DFT results

RPBE gives V(Si)× (site 1 of 3) in GeSi₅ (No. 119) (30-atom supercell, Ge-rich conditions) (remark: doubtful: it includes the strain energy of another functional's geometry) a formation energy E_f of 3.34 eV.

DFT-PBEsol predicts that V(Si)× in Mn₂MoSi (No. 225) (vs. pure elements, 32 atoms/cell) has a formation energy E_f of 4.40 eV.

DFT-PBEsol gives V(N)× (site 4 of 4) in alpha-Ge₃N₄ (28-atom supercell, N-rich conditions) a formation energy E_f of 3.00 eV.

DFT-r2SCAN gives As(P)× (site 1 of 5) in Al₄Ga₄P₅As₃ (No. 8) (vs. pure elements, 32 atoms/cell) a formation energy E_f of 0.17 eV.